W2MoSi3(111) surface (space group P4/nmm)
functional: r2SCAN
surface energy: 2.5 J/m2

Co4ZnGa3 (space group Im-3m), (211) surface
functional: r2SCAN
surface energy: 2.0 J/m2

Cd3NiCr8S16 (space group Cc), (11-2) surface
functional: r2SCAN
remark: may be polar
surface energy: 0.9 J/m2

FeZnP2(10-13) surface (space group P63/mmc)
functional: r2SCAN
surface energy: 0.7 J/m2

AgInS2(11-21) surface (space group P63mc)
functional: r2SCAN
surface energy: 0.4 J/m2

Y3AlH4(103) surface (space group P4/mmm)
functional: r2SCAN
surface energy: 1.4 J/m2

Mo3Mn(221) surface (space group Pm-3n)
functional: r2SCAN
surface energy: 3.0 J/m2

Mn5FeGe2 (space group P-4m2), (100) surface
functional: r2SCAN
surface energy: 1.7 J/m2

NaAuF2(11-20) surface (space group R-3m)
functional: r2SCAN
surface energy: 0.3 J/m2

MnRhIr(100) surface (space group P4/mmm)
functional: r2SCAN
surface energy: 2.6 J/m2

Na4MgWO6(11-1) surface (space group C2/c)
functional: r²SCAN+rVV10
remark: may be polar
surface energy: 1.2 J/m2

Nb4Fe4CoSb4(100) surface (space group P-43m)
functional: r²SCAN+rVV10
surface energy: 2.1 J/m2